r2SCAN+rVV10 with HSE06 band edges gives cubic zirconia(110) on top of cubic TiPtGe(110) a valence band offset ΔEv (positive if lower in TiPtGe) of -3.43 eV and a conduction band offset ΔEc (positive if lower in TiPtGe) of 0.0566 eV. r2SCAN+rVV10 with HSE06 band edges gives cubic SiC2N4(100) on top of tetragonal InGaSb2(100) [zincblende (110)] a valence band offset ΔEv (positive if lower in InGaSb2) of -2.34 eV and a conduction band offset ΔEc (positive if lower in InGaSb2) of 3.11 eV. r2SCAN+rVV10 with HSE06 band edges gives cubic SiC2N4(110) on top of cubic copper tantalum selenide (110) a valence band offset ΔEv (positive if lower in Cu3TaSe4) of -2.08 eV and a conduction band offset ΔEc (positive if lower in Cu3TaSe4) of 1.09 eV. r2SCAN+rVV10 with HSE06 band edges predicts that cubic cesium zirconium chloride (111) on top of tetragonal copper tungsten sulfide (001), lattice match 2 has a valence band offset ΔEv (positive if lower in Cu2WS4) of -1.50 eV and a conduction band offset ΔEc (positive if lower in Cu2WS4) of 1.12 eV. r2SCAN+rVV10 with HSE06 band edges gives rhombohedral SnSb2Te4(0001) on top of orthorhombic potassium cuprate(III) (010) a valence band offset ΔEv (positive if lower in KCuO2) of 0.720 eV and a conduction band offset ΔEc (positive if lower in KCuO2) of -2.00 eV. r2SCAN+rVV10 with HSE06 band edges predicts that tetragonal Ba2HfS4(101) on top of rhombohedral Ca2PI(0001) has a valence band offset ΔEv (positive if lower in Ca2PI) of -0.501 eV and a conduction band offset ΔEc (positive if lower in Ca2PI) of -1.20 eV. r2SCAN+rVV10 with HSE06 band edges predicts that trigonal silica(10-11) on top of orthorhombic indium(I) iodide (010), lattice match 2 has a valence band offset ΔEv (positive if lower in InI) of -4.70 eV and a conduction band offset ΔEc (positive if lower in InI) of 1.75 eV. r2SCAN+rVV10 with HSE06 band edges gives orthorhombic YCuS2(001) on top of trigonal neodymium oxyselenide (0001), lattice match 2 (remark: 4f levels left out) a valence band offset ΔEv (positive if lower in Nd2O2Se) of -1.13 eV and a conduction band offset ΔEc (positive if lower in Nd2O2Se) of -1.47 eV. r2SCAN+rVV10 with HSE06 band edges gives P-4m2 Si3Ge(112) [diamond structure (110)] on Pbca HfO2(010) a valence band offset ΔEv (positive if lower in HfO2) of 5.01 eV and a conduction band offset ΔEc (positive if lower in HfO2) of -0.171 eV. r2SCAN+rVV10 with HSE06 band edges gives monoclinic lanthanum oxyorthosilicate (100) on top of cubic sodium hydride (100) a valence band offset ΔEv (positive if lower in NaH) of -1.78 eV and a conduction band offset ΔEc (positive if lower in NaH) of -0.437 eV. r2SCAN+rVV10 with HSE06 band edges predicts that R-3m RbErS2(0001) on Ibam Ba2ZnBi2(110) (remark: 4f levels left out) has a valence band offset ΔEv (positive if lower in Ba2ZnBi2) of -2.71 eV and a conduction band offset ΔEc (positive if lower in Ba2ZnBi2) of 0.420 eV. r2SCAN+rVV10 with HSE06 band edges predicts that cubic rubidium telluride (111) on top of trigonal SrZn2P2(0001) has a valence band offset ΔEv (positive if lower in SrZn2P2) of -1.02 eV and a conduction band offset ΔEc (positive if lower in SrZn2P2) of 0.0570 eV. r2SCAN+rVV10 with HSE06 band edges predicts that cubic potassium iodide (100) on top of trigonal thulium oxysulfide (0001) (remark: 4f levels left out) has a valence band offset ΔEv (positive if lower in Tm2O2S) of -0.251 eV and a conduction band offset ΔEc (positive if lower in Tm2O2S) of 0.328 eV. r2SCAN+rVV10 with HSE06 band edges gives P4/nmm SrHBr(001) on P63mc CdSe(10-10) a valence band offset ΔEv (positive if lower in CdSe) of -0.731 eV and a conduction band offset ΔEc (positive if lower in CdSe) of 2.59 eV. r2SCAN+rVV10 with HSE06 band edges gives tetragonal manganese dioxide (100) on top of titanium dioxide (100) [P4_2/mnm] a valence band offset ΔEv (positive if lower in TiO2) of 0.235 eV and a conduction band offset ΔEc (positive if lower in TiO2) of -1.36 eV. r2SCAN+rVV10 with HSE06 band edges predicts that cubic TiPtGe(110) on top of cubic germanium(100), lattice match 2 has a valence band offset ΔEv (positive if lower in Ge) of -0.563 eV and a conduction band offset ΔEc (positive if lower in Ge) of 0.271 eV.